| Formula | Symmetry | Case | Functional | Remark | Result |
|---|---|---|---|---|---|
| Ba2AsVO6 | Amm2 | - | DFT (PBE) | doubtful: the k-mesh, or the interpolation on it, may be too coarse | magnetic moment 0.07 μB/atom |
| arsenopyrite FeAsS | - | -2.25% biaxial strain in the (001) plane, other dimensions held | PET-OMAD-S (machine-learned potential) | - | energy relative to the unstrained cell 18.87 meV/atom; mean in-plane stress, positive in tension -10.26 GPa |